Computed values

formula; space group; case; functional; remark; result
Pd2Si (palladium silicide); P-62m; vacancy-mediated migration of zirconium, on Pd's site, paired with a vacancy of Pd; PBEsol on r2SCAN geometries; "not checked against measurements; activation energies built on it missed their lab check"; "migration barrier (within the (001) plane) 1.55 eV; upper bound on the migration barrier (in all three dimensions) 2.18 eV; top of the highest hop in which the guest moves (above the lowest guest-vacancy pair) 1.55 eV"
SiO2 (silica); P41212; α-cristobalite structure, in shear on (001) along [010], other stresses relaxed; r²SCAN; "this method missed its lab check; the functionals may not fail in the same way; the crystal gives way abruptly"; ideal shear strength (first peak of the true stress) 4.47 GPa
zinc-blende gallium arsenide; -; tellurium-carbon pair (Te(As)–C(As)), charge 0, atom: Ga with 1 C at 2.02 Å, 2 As at 2.49 Å and 1 Te at 2.76 Å, 2.0 Å from the defect; r²SCAN; -; "Bader charge of Ga (ground state) 0.81 e; change in the Bader charge of Ga (from the perfect crystal) 0.14 e"
β-Si3N4(10-10) slab terminated by 4.5 NH2 and 4.5 NH per square nanometer of surface; -; "Cl atom (bonded to Al; accepting 2 H bonds from N) of intact adsorbed AlMe2Cl, coverage 0.76 per nm²"; PBEsol ΔSCF on r2SCAN+rVV10 geometries; not checked against measurements; core-level Cl 2p3/2 binding-energy shift (relative to Cl bonded to Al in gaseous AlMe2Cl) -2.17 eV
CdSe (cadmium selenide); F-43m; in tension along [111], other stresses relaxed; r²SCAN; -; "volume change (at 1% tensile strain) 0.4 %; volume change (at 2.5% tensile strain) 0.9 %; volume change (at 5% tensile strain) 1.9 %; volume change (at 7.5% tensile strain) 3.0 %; volume change (at 10% tensile strain) 4.1 %; volume change (at 12.5% tensile strain) 5.5 %"
a-In–Ga–Zn–O with cation ratio In:Ga:Zn = 1:4:1; -; O atom (bonded to 1 In and 2 Ga at 1.83 to 2.21 Å), defect-free, quenched sample 4; HSE06 on r2SCAN geometries; "such values missed their lab check; a learned potential made the glass"; quadrupole coupling C_Q of ¹⁷O 5.67 MHz
a-In–Ga–Zn–O with cation ratio In:Ga:Zn = 5:1:6; -; "In atom (bonded to 5 O; 3.52 Å from the defect) at interstitial H (charge -1; as H on metal; nearest metals Zn at 1.6 Å, In at 2.0 Å, In at 3.3 Å, In at 3.3 Å and Zn at 3.4 Å)"; r²SCAN; "such values missed their lab check, which had only other elements; a learned potential made the glass; usually not the lowest form at this charge"; "quadrupole coupling C_Q of ¹¹⁵In 236 MHz; field-gradient asymmetry η 0.81"
an extra Co atom in amorphous silicon oxycarbide with 9% C and no H; -; charge +1, mean over cells; r²SCAN; "not checked against measurements; the glass is a bond-switching model"; barrier to migrate 10 Å from its lowest site 1.01 eV